First-principles data

The (11-20) facet of Ta2Nb2CN3 (P-3m1) (film thickness 6.1 Å) was studied in HSE12, where its electronic density of states near the Fermi level (within about 0.2 eV) equals 0.229 states/eV per atom.
The (100) facet of LaRuPdSi2 (I-4m2) (film thickness 6.2 Å) was studied in r2SCAN, where its electronic density of states near the Fermi level (within about 0.2 eV) equals 0.680 states/eV per atom.
A slab cut parallel to the (100) plane of Zn2InAl2 (about 10 Å thick, orientation given in the ordered crystal's axes, with thallium in place of the outermost indium) was studied in HSE06, where its electronic density of states near the Fermi level (within about 0.2 eV) equals 0.337 states/eV per atom.
Within LDA, HfMoN (P4/nmm) is found to have an electronic density of states near the Fermi level (within about 0.2 eV) of 0.403 states/eV per atom.
Within HSE06, the (11-20) facet of Ti2PtCuAl2 (P-6m2) (film thickness 4.3 Å) is found to have an electronic density of states near the Fermi level (within about 0.2 eV) of 0.986 states/eV per atom.
Within optB86b-vdW, a slab cut parallel to the (110) plane of MgNbCo2 (thickness t ≈ 9 Å) is found to have an electronic density of states near the Fermi level (within about 0.2 eV) of 0.621 states/eV per atom and a maximum local spin moment of 0.010 Bohr magnetons.
Within r2SCAN, the (10-10) facet of Sc3NiAl3Si2 (P-62m) (film thickness 17.0 Å) is found to have an electronic density of states near the Fermi level (within about 0.2 eV) of 0.380 states/eV per atom.
The (100) surface of WRu4Al3 (I4/mmm) (8.5 Å film) was studied in HSE06, where its electronic density of states near the Fermi level (within about 0.2 eV) equals 0.390 states/eV per atom.
The (110) facet of Hf2PdAu3 (P4mm) (film thickness 7.4 Å) was studied in HISS, where its electronic density of states near the Fermi level (within about 0.2 eV) equals 0.413 states/eV per atom.
Within HSE06, the (010) facet of CrMoAs2 (Pmc21) (film thickness 6.2 Å) is found to have an electronic density of states near the Fermi level (within about 0.2 eV) of 0.261 states/eV per atom.
Within LDA, TiMnIrZn (F-43m) is found to have an electronic density of states near the Fermi level (within about 0.2 eV) of 1.115 states/eV per atom, a mean carrier speed at the Fermi energy of 1.554 10⁵ m/s, a spin polarization ratio near the Fermi energy of -84.47 % and a maximum local spin moment of 2.223 Bohr magnetons.
Within r2SCAN, the (10-10) facet of MgSc3In2 (P-3m1) (film thickness 4.3 Å) is found to have an electronic density of states near the Fermi level (within about 0.2 eV) of 0.992 states/eV per atom.
The (0001) surface of CoPt2Al4 (R-3m) (20.3 Å film) was studied in HSEsol+SOC (remark: doubtful: the average over energy may be far from the value at the Fermi level itself, and can even change the other way), where its electronic density of states near the Fermi level (within about 0.2 eV) equals 0.133 states/eV per atom.
The (101) facet of VWSn (I4/mmm) (film thickness 12.5 Å) was studied in AM05, where its electronic density of states near the Fermi level (within about 0.2 eV) equals 0.966 states/eV per atom.
The (10-10) facet of TaPd3 (P63/mmc) (film thickness 14.2 Å) was studied in r2SCAN+SOC, where its electronic density of states near the Fermi level (within about 0.2 eV) equals 0.554 states/eV per atom.
Within mBEEF, the (001) surface of V2Mo2C3 (C2/m) (10.2 Å film) is found to have an electronic density of states near the Fermi level (within about 0.2 eV) of 0.565 states/eV per atom.
MgTiCuIn (P4mm) was studied in BEEF-vdW, where its electronic density of states near the Fermi level (within about 0.2 eV) equals 0.794 states/eV per atom and its mean carrier speed at the Fermi energy equals 2.747 10⁵ m/s.
Within HSE06, Au2GaSn2 (Cmc21) is found to have an electronic density of states near the Fermi level (within about 0.2 eV) of 0.214 states/eV per atom.
The (10-10) surface of Sc3Ir2In3 (P-62m) (19.2 Å film) was studied in LDA (remark: doubtful), where its electronic density of states near the Fermi level (within about 0.2 eV) equals 0.618 states/eV per atom.
The (010) facet of PtPd5 (C2/m) (film thickness 12.4 Å) was studied in TM, where its electronic density of states near the Fermi level (within about 0.2 eV) equals 2.179 states/eV per atom.
Within r2SCAN, a slab cut parallel to the (100) plane of Ba3AuAg3 (about 11 Å thick, orientation given in the ordered crystal's axes, with zinc in place of the outermost silver) is found to have an electronic density of states near the Fermi level (within about 0.2 eV) of 0.651 states/eV per atom.
A slab cut parallel to the (111) plane of Ti6In2N (thickness t ≈ 10 Å (ordered-cell indices)) was studied in PBEsol, where its electronic density of states near the Fermi level (within about 0.2 eV) equals 1.440 states/eV per atom.
The (001) surface of Sr5Ga2 (C2/c) (4.0 Å film) was studied in PBEsol, where its electronic density of states near the Fermi level (within about 0.2 eV) equals 1.520 states/eV per atom.
Within PBEsol, the (110) facet of Y5AgIn4 (P4/mmm) (film thickness 10.0 Å) is found to have an electronic density of states near the Fermi level (within about 0.2 eV) of 0.803 states/eV per atom.